DFT results

diamond cubic elemental silicon (Fd3̄m), Zn–Se defect pair (Zn_{Si}–Se_{Si}), charge +1, spin 1/2, about Cs symmetry, nucleus: Zn with 3 Si at 2.33 to 2.40 Å and 1 Se at 2.62 Å, part of the defect, 2.4 Å from the atom with the most spin
functional: PBEsol on HSE06 geometries
remark: probably depends on the cell's size; the sign means little, as η is near 1
⁶⁷Zn electric quadrupole coupling e²qQ/h: -32.9 MHz

S* on Ru(101̄0), 1.4 S atoms/nm², most stable site
functional: BEEF-vdW on rescaled rev-vdW-DF2 geometries
remark: the same calculation in rev-vdW-DF2 missed its lab check on pure metals
formation energy of adsorbed S from H₂S(g) with H₂(g) as by-product (negative means exothermic): -2.55 eV

O₂* → 2 O* on acac-precovered Rh(211) (1.7 acac/nm²), 1.78 nm² cell, acac: acetylacetonate
functional: rev-vdW-DF2
remark: this method missed its lab check on clean surfaces' barriers; the clean surface's value is doubtful; the clean surface's cell may differ in width
transition-state destabilization relative to the clean surface, both energies referenced to the gas (positive = less stable): -0.10 eV

interstitial F in amorphous In-Ga-Zn oxide (In:Ga:Zn = 1:1:4), at a site where it rests at charge -1 as a fluoride ion, with F bonded to Zn at 2.10 Å, Zn at 2.19 Å, Zn at 2.24 Å, In at 2.49 Å, Fermi level at the conduction band minimum, against ½F2
functional: DD-PBE0
remark: a learned potential made the glass; not checked against measurements; one site in one model; may include the glass's own relaxation; includes a lasting rearrangement of the glass
E_form, charge state -1: -3.88 eV

diamond (carbon), H–Ge defect pair (Hᵢ–Ge_{C}), net spin 1 μB at charge 0 and 0 μB at charge -1, in a metastable form at charge 0
functional: DD-r2SCAN
remark: the pair isn't bound at some charges
acceptor ionization energy (0/1-): 4.07 eV
trap depth E_c − E_t (0/1-): 1.51 eV

aqueous scission of the Si-Si bond in Si(OH)F-Si by water, assisted by NH₃, on the edge of a 10-atom silicon cage terminated with H, a cluster model of Si (100), 3 further explicit waters, etchant at 1 mol/L, associative path
functional: LC-ωPBE-D3(BJ)/SMD//B3LYP-D4
remark: this method missed its lab check; the change with temperature is unreliable
decadic logarithm of the Eyring–Polanyi rate per bond in s⁻¹ at 80 °C with etchant at 1 mol dm⁻³: 4.2

ZrO₂ (polar orthorhombic Pca2₁) doped with Mg on 6.25% of the cation sublattice and charge-balanced by vacancies on 3.12% of O sites, clamped to the polar phase's (001) plane at 0% biaxial strain, in its own lowest orientation, one quasi-random Zr30Mg2O62 cell
functional: r2SCAN+rVV10
remark: the best-oriented polar phase is strongly distorted
Bader charge of Mg (average): 1.76 e
Bader charge of Zr (average): 2.68 e
Bader charge of O (average): -1.36 e

Ga-Zn-O in the amorphous phase (Ga:Zn at. ratio 5:1), metal atom (of those within 4 Å) whose 1s level changes most at an O vacancy (charge +2)
functional: r2SCAN ΔSCF
remark: not checked against measurements; a learned potential made the glass; most sites include a lasting rearrangement of the glass
1σ spread of the Zn 2p core-level binding-energy shift over 7 sites where that atom is Zn: 0.44 eV

rutile TiO2 (P42/mnm), Mo on Ti's site, charge 0, spin 1, about C2h symmetry, nucleus: Ti with 6 O at 1.89 to 2.00 Å, 2.97 Å from the atom with the most spin, mean of 2 alike
functional: r2SCAN on HSE06 geometries
integrated spin magnetization in the atom's Voronoi volume: 0.039 electrons

gaseous TeH(NEt2), name: (diethylamido)hydridotellurium
functional: ωB97M-V//ωB97X-D3(BJ)
weight of Te-centered 5p orbitals in the vertical-ionization hole orbital: 91 %
r_rms of the orbital vacated on vertical ionisation: 1.7 Å

interstitial H in amorphous In-Hf-Zn-O with an In:Hf:Zn atomic ratio of 3:1:2, 145-atom sample no. 5
functional: hybrid DFT (HSE06)
remark: a learned potential made the glass; the activation energy is too high, to judge by measurements on In-Ga-Zn oxides
migration energy for long-range transport measured from the global-minimum site, charge state +1: 1.28 eV

Pt on Ta's site in amorphous Ta50N32O18, mean over sites
functional: RPBE on r2SCAN geometries
remark: not checked against measurements; a learned potential made the glass; other atoms move most in some hops; sites were chosen for an easy hop of the host's atom
E_m into a neighbouring V_Ta: 2.75 eV

diamond-cubic germanium, H–C defect pair (Hᵢ–C_{Ge}), at the measured lattice, charge 0, spin 1/2, about C3v symmetry, nucleus: Ge with 4 Ge at 2.43 to 2.45 Å, 3.78 Å from the atom with the most spin, mean of 3 alike
functional: hybrid DFT (HSE06)
remark: the isotropic part lacks core polarization
isotropic hyperfine coupling A_iso of the ⁷³Ge nucleus: -16.7 MHz
⁷³Ge dipolar hyperfine constant T (A∥ = a_iso + 2T): -1.68 MHz

the gas-phase protolysis RuF5 + HN(CH3)2 → Ru(N(CH3)2)F4 + HF
functional: transition-state theory with Eckart tunneling on ωB97M-V//ωB97X-D3(BJ)
remark: this method missed its lab check on rates; in ωB97M-V at 300 °C it's limited by collisions, so only an upper bound; needs a change of spin, so may be far slower; overstated, as the saddle lies below the reactants
log10(k∞/k_coll) at 100 °C, quartet path: 0.0
log10(k∞/k_coll) at 200 °C, quartet path: 0.0
log10(k∞/k_coll) at 300 °C, quartet path: 0.0
log10(k∞/k_coll) at 400 °C, quartet path: 0.0

reaction Ru(Me-amd)2(CO)2* → Ru(Me-amd)2(CO)* + CO* on Al/Ru-terminated RuAl(110), Me-amd: N,N'-dimethylacetamidinate
functional: rev-vdW-DF2
remark: the barrier may be too low, as DFT didn't follow the whole path
Ru–C distance in the transition state, breaking bond: 2.43 Å
ν_imag of the transition state (magnitude, slab frozen): 80 cm-1
net charge on the adsorbate at the saddle point (Bader partitioning): -1.62 e
ΔZPE‡ (forward): -0.02 eV

monoclinic hafnium(IV) oxide (P2₁/c), Ti–In defect pair (Ti_{Hf}–In_{Hf}), in its lowest form at each charge
functional: DFT (r2SCAN)
remark: the pair may not be bound; the supercell may bias an open shell's anisotropy; not checked against measurements
lowest principal elastic dipole moment at charge -3 and E_F = E_v (positive sign: defect expands the lattice): 4.3 eV
middle principal elastic dipole moment at charge -3, Fermi level at VBM (sign convention: positive expands the crystal): 6.4 eV
largest principal value of the elastic dipole tensor in charge state -3 with the Fermi level at the VBM (positive for lattice expansion): 18.6 eV

GaAs (gallium monoarsenide) (F4̄3m), Sn on Ga's site at the As core of the 90° Shockley partial, Burgers vector 1/6⟨112⟩, line along ⟨110⟩, glide plane (111), core structure: glide set, with the double-period reconstruction, one defect per 16.0 Å of line
functional: DFT (r2SCAN)
remark: this method missed its lab check in Si; includes the potential of a charged line, which depends on the cell
defect–dislocation interaction energy, attraction counted as positive, Fermi energy 0.2 eV above the valence band edge: -0.07 eV
defect–dislocation interaction energy, attraction counted as positive, Fermi energy 0.82 eV above the valence band edge: 1.31 eV

N on O's site near the interface of amorphous SiO2 on amorphous InGaZnO4, 0.8 Å into the amorphous InGaZnO4 from interface 1, at a site bonded to 1 Ga + 1 In + 1 Si
functional: hybrid DFT (HSE06)
remark: one site in one model; this method missed its lab check
isotropic hyperfine coupling constant A_iso of the 14N nucleus with the most spin density, charge state +2: 42.1 MHz

2H-moly disulfide (P6₃/mmc), Se–N defect pair (Se_{S}–N_{S}), 2H polytype, at the measured lattice, charge 0, C1 symmetry, atom: the defect's N, with 3 Mo as neighbours
functional: DFT (r2SCAN)
on-site IFC along the stiffest principal axis (rest of the lattice fixed): 16.6 eV/Å²
on-site IFC (intermediate axis, other atoms fixed): 15.4 eV/Å²
lowest eigenvalue of the single-atom Hessian (all other atoms frozen): 15.1 eV/Å²

In-Ga-O in the amorphous phase (In:Ga at. ratio 3:1), In atom (bonded to 6 O at 2.14 to 2.40 Å), defect-free, quenched sample 5
functional: DFT (r2SCAN)
remark: such values missed their lab check, which had only other elements; a learned potential made the glass
indium-115 quadrupolar coupling C_Q: 75 MHz
η (EFG): 0.86

(0001) surface of β-Si₃N₄ terminated by NH₂ (6.0 nm⁻²) and NH (6.0 nm⁻²), etch step (*N)2(*NH)Si(CF3) + HF(g) → (*N)2SiF(CF3) + *NH2 (HF breaking the Si-N back bond (to *NH)), 1.50 nm² cell
functional: HSE06-D3(BJ)//r2SCAN+rVV10
remark: r2SCAN+rVV10 missed its lab check on barriers; a higher saddle may lie on the way; the path runs on past a lower adduct
ΔE‡ relative to the adsorbed reactants: 2.14 eV

H adsorbed on clean Nb(110), coverage 6.5 nm⁻², reaction H(g) → H(surface), 0.92 nm² cell
functional: rev-vdW-DF2//r2SCAN+rVV10
remark: r2SCAN+rVV10 missed its lab check
mean energy change of the reaction on going from zero to this coverage: -3.39 eV

corundum (aluminum(III) oxide), Cl–Cl defect pair (Cl_{O}–Cl_{O}), in its lowest form at each charge
functional: DD-r2SCAN
remark: not checked against measurements
P_min (q = 0), lowest principal value of the elastic dipole tensor P_ij (P > 0 for expansion): 40.9 eV
middle principal value of the elastic dipole tensor P_ij at q = 0 (positive = expands the crystal): 59.9 eV
largest eigenvalue of the defect force-dipole tensor at charge 0 (positive when the defect expands the lattice): 62.3 eV

amorphous In-Ga-Zn-O (In:Ga:Zn = 3:2:1), In atom (bonded to 6 O at 2.10 to 2.37 Å), defect-free, quenched sample 3
functional: HSE06 on r2SCAN geometries
remark: such values missed their lab check, which had only other elements; a learned potential made the glass
indium-115 quadrupolar coupling C_Q: 158 MHz

the aqueous equilibrium [Pd(C2H8N2)(H2O)2]²⁺ + C2H8N2 ⇌ [Pd(C2H8N2)2]²⁺ + 2 H2O, ligand, in any protonation state: ethylenediamine
functional: PBE0-D3(BJ)/SMD//B3LYP-D4 with no outer waters
remark: the same calculation in ωB97M-V/SMD missed its lab check; the method's mean absolute error on like measurements is 10.0 log units
log10 of the association constant at 25 °C: 26.6

zinc-blende gallium monophosphide, O–Cd defect pair (O_{P}–Cd_{Ga}), charge -1, spin 1/2, about C3v symmetry, nucleus: Ga with 1 O at 2.05 Å and 3 P at 2.38 to 2.40 Å, with the most spin, mean of 3 alike
functional: DD-PBE0 on HSE06 geometries
remark: this charge is never the stable one; probably depends on the cell's size; the isotropic part lacks core polarization
isotropic hyperfine parameter a(⁶⁹Ga): 629 MHz
dipolar hyperfine coupling T(⁶⁹Ga) (A∥ = A_iso + 2T): 16.9 MHz

Ta₂N (tantalum heminitride) (P3̄1m), dissolved Rh, rich limits set by the pure elements or spontaneous vacancies, ignoring other compounds
functional: DFT (r2SCAN)
remark: not checked against measurements; a lower, disordered structure isn't counted; this route is in doubt
equilibrium activation energy for diffusion by the interstitial mechanism, relative to its most stable site (Ta-rich limit): 4.74 eV
equilibrium activation energy for diffusion by the interstitial mechanism, relative to its most stable site (N-rich limit): 6.28 eV

gas-phase dissociation MnCp(CO)(NCMe)⁺ → MnCp(CO)⁺ + MeCN, NCMe: acetonitrile
functional: ωB97M-V//ωB97X-D3(BJ)
remark: not checked against measurements; a ground state's spin is unsure
dissociation energy at 0 K: 1.54 eV

hydrogen interstitial near the heterointerface of an amorphous HfO₂ film on amorphous In₂O₃, 3.2 Å into the amorphous In2O3 from interface 1, bonded to 1 O at charge +1, bonded to 1 In at charge -1
functional: TASK
remark: one site in one model; one charge is only metastable; includes a wider rearrangement of the stack; not converged with the cell's size; the same calculation in HSE06 missed its lab check
(0/-1) charge transition level above the VBM of amorphous In₂O₃: -0.02 eV

rock-salt magnesium monoxide, Tc incorporated on the Mg sublattice (Tc_{Mg}), net spin 2 μB at charge +3 and 3 μB at charge +2
functional: hybrid DFT (HSE06)
trap level E_t − E_v (3+/2+): 0.16 eV
trap depth E_c − E_t (3+/2+): 6.37 eV

hydroxylated monoclinic ZrO2(001), with 7.5 bridging OH per nm², band of the O-H stretch of OH bonded to two Zr (3 modes per cell) at the reacting site before the step O-H* + MoO2Cl2 → O-MoO2Cl* + HCl, 1.1 nm² cell
functional: rev-vdW-DF2
average length of the stretching bonds: 0.972 Å

TS of the protolysis Ta(CH₃O)I₄(g) + CH₃OH(g) → Ta(CH₃O)₂I₃(g) + HI(g), singlet path
functional: ωB97X-D3(BJ)
bond-breaking Ta···I distance: 3.07 Å
Mayer bond order of the breaking Ta–I bond: 0.47
bond-breaking H···O distance: 1.51 Å
Mayer bond order of the breaking H–O bond: 0.16
forming Ta–O bond length: 1.97 Å
Ta–O Mayer bond order (forming bond): 0.86